Simulation summary

Calculations on As_S (site 5 of 6) in S3TeVW (space group P3m1, no. 156) (1 in 18) with DFT (r2SCAN) yield a density of electronic states g(E) within roughly 0.4 eV on either side of the Fermi level of 0.241 states/eV per atom, a spin polarization around the Fermi energy of -33.36 %, a total magnetic moment per cell of 4.17 Bohr magnetons and a maximum atom-resolved spin moment of 0.918 Bohr magnetons. With hybrid DFT (HSE06), we obtain for Ag2Pt4S5Se (space group Cm, no. 8) a reciprocal of the direction-averaged inverse hole effective mass of 0.778 mₑ and an alloy formation enthalpy from the P-3m1 parent compounds Pt2AgSe3 and Pt2AgS3 of 3.432 meV atom⁻¹. Calculations on V_Se× (site 2 of 2) in SSe3Zn4 (space group I-42m, no. 121) (32-atom cell, from the pure elements) with N12 (remark: doubtful: it includes the strain energy of another functional's geometry) yield a formation energy E_f of 3.4 eV. Calculations on ScBiO4 (scandium bismuth oxide) (space group P2/c, no. 13) with DFT (r2SCAN) (remark: doubtful) yield a reciprocal of the direction-averaged inverse hole effective mass of 2.277 mₑ.